| formula | space group | system | theory | result |
|---|---|---|---|---|
| Ga₆AlP₂As₅ | R3m, rhombohedral | +2% uniaxial strain along [0001], other dimensions held | GFN1-xTB (tight binding) | strain energy per atom 3.253 meV per atom; uniaxial tensile stress (negative in compression) 2.197 GPa |
| K2NiF4-type dibarium stannate | - | -1.2% biaxial strain in the (001) plane | vdW-DF-C09 | strain energy per atom 3.238 meV per atom; average in-plane normal stress (+ tensile, − compressive) -2.648 GPa |
| CdPb5O6 | - | sheet, -0.5% uniaxial strain in its plane, at right angles to a shortest lattice vector | PBEsol | strain energy per atom 0.056 meV per atom; uniaxial stress (tension positive) -0.054 N/m |
| CdInAlO4 | R3m | +6.75% shear strain between [11-20] and [0001] | PBE | strain energy per atom 4.955 meV per atom; shear stress 1.854 GPa |